Calculated properties

We ran HSE06 ΔSCF on a Si atom (bonded to 1 H at 1.52 Å, 1 O at 1.72 Å and 3 Si at 2.36 to 2.44 Å; bonded to the added H; 0.4 Å into the Si from the interface) at interstitial H (charge -1; 0.1 Å into the Si from the interface) in a stack of SiO2 on Si(110) (remark: atoms' shifts narrowly missed their lab check; one small model of the interface; the frozen core made Si's shifts 12% too large in test molecules) and found that its BE(Si 2p) − mean BE(Si 2p inside defect-free Si) is -0.10 eV.